r²SCAN+rVV10//rev-vdW-DF2 gives the dissociation of adsorbed CH3C(C)C(C)CH2 into adsorbed CH2C(C)C(C)CH2 and H on Ru(10-15) (remark: not checked against measurements) a reaction energy with each species adsorbed separately of -0.23 eV. HSE gives the intralayer Se interstitial in freestanding monolayer 2H-WSe2 under 2% biaxial tensile strain (remark: the same atoms are lower as another defect; not checked against measurements) a binding energy of the free neutral atom to the sheet (positive if bound) of -2.67 eV. PBE0-D3(BJ)//ωB97X-D3(BJ) predicts that the gas-phase dissociative ionization e⁻ + Rh(hfac)(C2H4) → Rh(C2H4)⁺ + hfac + 2 e⁻ (hfac: hexafluoroacetylacetonato) (remark: not checked against measurements) has a thermochemical threshold at 0 K of 10.80 eV. GGA-PBEsol predicts that wurtzite GaN with Ca on 4.17% of the cation sites and Hf on 4.17% of the cation sites (stress-free, one quasi-random Ga44Ca2Hf2N48 cell) (remark: the same calculation in r2SCAN+rVV10 missed its lab check) has an ε_∞,⊥ of 5.98 and an ε_∞,∥ of 6.19.